Simulation summary

## InAl7N8 (space group Cm), Mg on Al's site, an ordered alloy, on the 2a site with 4 N neighbours at a mean 1.91 Å
DD-RSH-CAM results
remark: this method missed its lab check on levels
ZPL (e⁻ capture at q = 0): 4.10 eV
relaxation energy for electron capture in charge state 0: 0.69 eV
average phonon energy for electron capture in charge state 0: 68 meV
lower limit on the Huang–Rhys factor for electron capture by a center of charge 0: 10.2
classical barrier for nonradiative electron capture in the 0 charge state: 4.19 eV
peak photon energy emitted if electron capture by the 0 charge state is radiative: 3.41 eV

## anatase TiO2 (space group I41/amd), interstitial Ta
HSE06 results
remark: a lower state may be missing; an unsure finite-size correction; a charge may not be stable; this method missed its lab check on levels
zero-phonon transition energy for hole capture by the q = +4 defect: 3.51 eV
lattice relaxation energy for hole capture by the +4 charge state: 1.19 eV
average phonon energy ⟨ħω⟩ for hole trapping at a defect of charge +4: 77 meV
lower-bound Huang-Rhys factor for capture of a hole by the defect with charge +4: 15.4
classical barrier ΔEb for non-radiative hole capture in the +4 charge state: 1.13 eV
emission peak energy for radiative hole capture in charge state +4: 2.32 eV

## Y3Al5O12 garnet, W_Al, Wyckoff 16a site, 6-fold coordinated by O, mean neighbour distance 1.92 Å
DD-RSH-CAM results
zero-phonon transition energy for hole capture by the q = +1 defect: 4.36 eV
lattice relaxation energy for hole capture by the +1 charge state: 1.17 eV
average phonon energy ⟨ħω⟩ for hole trapping at a defect of charge +1: 87 meV
lower-bound Huang-Rhys factor for capture of a hole by the defect with charge +1: 13.4
classical barrier ΔEb for non-radiative hole capture in the +1 charge state: 2.18 eV
emission peak energy for radiative hole capture in charge state +1: 3.19 eV

## ferroelectric orthorhombic ZrO2, Al_Zr
r2SCAN with HSE06 band edges results
remark: this method missed its lab check on levels
ZPL (e⁻ capture at q = 0): 4.36 eV
relaxation energy for electron capture in charge state 0: 1.24 eV
average phonon energy for electron capture in charge state 0: 55 meV
lower limit on the Huang–Rhys factor for electron capture by a center of charge 0: 22.5
classical barrier for nonradiative electron capture in the 0 charge state: 1.96 eV
emission bandwidth at room temperature for electron capture by a center of charge 0: 0.70 eV

## WO3 (space group P21/c), B_i
HSE06 results
remark: a lower state may be missing; a less sure level; not converged with the cell's size; this method missed its lab check on levels
zero-phonon transition energy for hole capture by the q = +2 defect: 2.23 eV
lattice relaxation energy for hole capture by the +2 charge state: 0.56 eV
emission peak energy for radiative hole capture in charge state +2: 1.67 eV
PL band width W(300 K) for hole capture by the +2 state: 0.49 eV

## tetragonal BaTiO3, Nb_Ti
DD-RSH-CAM results
remark: the perfect host is probably unstable at 0 K; this method missed its lab check on levels
zero-phonon transition energy for hole capture by the q = 0 defect: 3.63 eV
lattice relaxation energy for hole capture by the 0 charge state: 1.08 eV
average phonon energy ⟨ħω⟩ for hole trapping at a defect of charge 0: 87 meV
lower-bound Huang-Rhys factor for capture of a hole by the defect with charge 0: 12.5
classical barrier ΔEb for non-radiative hole capture in the 0 charge state: 1.50 eV
emission peak energy for radiative hole capture in charge state 0: 2.55 eV

## InAs, Rh_In
DD-RSH-CAM results
remark: a lower state may be missing; this method missed its lab check on levels
zero-phonon transition energy for hole capture by the q = 0 defect: 0.33 eV

## β-Si3N4 (space group P63/m), Al on Si's site
r2SCAN with HSE06 band edges results
remark: this method missed its lab check on levels
ZPL (e⁻ capture at q = 0): 4.89 eV
relaxation energy for electron capture in charge state 0: 0.58 eV
average phonon energy for electron capture in charge state 0: 91 meV
lower limit on the Huang–Rhys factor for electron capture by a center of charge 0: 6.4
classical barrier for nonradiative electron capture in the 0 charge state: 8.03 eV
emission bandwidth at room temperature for electron capture by a center of charge 0: 0.56 eV

## GaAl7N8 (space group Cm), Co_Al, chemically ordered alloy, 2a site, 4 N neighbors, mean bond length 1.90 Å
HSE06 results
remark: this method missed its lab check on levels
ZPL (e⁻ capture at q = 0): 3.23 eV
relaxation energy for electron capture in charge state 0: 0.64 eV
average phonon energy for electron capture in charge state 0: 88 meV
lower limit on the Huang–Rhys factor for electron capture by a center of charge 0: 7.2
classical barrier for nonradiative electron capture in the 0 charge state: 2.65 eV
peak photon energy emitted if electron capture by the 0 charge state is radiative: 2.60 eV

## Si, Co_Si
HSE06 results
remark: this method missed its lab check on levels
zero-phonon transition energy for hole capture by the q = -1 defect: 0.77 eV
lattice relaxation energy for hole capture by the -1 charge state: 0.15 eV
average phonon energy ⟨ħω⟩ for hole trapping at a defect of charge -1: 38 meV
lower-bound Huang-Rhys factor for capture of a hole by the defect with charge -1: 3.9
classical barrier ΔEb for non-radiative hole capture in the -1 charge state: 0.65 eV
emission peak energy for radiative hole capture in charge state -1: 0.62 eV

## zircon (ZrSiO4), Ti_Zr
r2SCAN with HSE06 band edges results
remark: this method missed its lab check on levels
zero-phonon transition energy for hole capture by the q = -1 defect: 4.14 eV
lattice relaxation energy for hole capture by the -1 charge state: 0.75 eV
average phonon energy ⟨ħω⟩ for hole trapping at a defect of charge -1: 89 meV
lower-bound Huang-Rhys factor for capture of a hole by the defect with charge -1: 8.5
classical barrier ΔEb for non-radiative hole capture in the -1 charge state: 3.81 eV
PL band width W(300 K) for hole capture by the -1 state: 0.63 eV

## 2H-WSe2, Au_W
HSE06 results
zero-phonon transition energy for hole capture by the q = -1 defect: 0.88 eV
lattice relaxation energy for hole capture by the -1 charge state: 0.07 eV
emission peak energy for radiative hole capture in charge state -1: 0.81 eV
PL band width W(300 K) for hole capture by the -1 state: 0.14 eV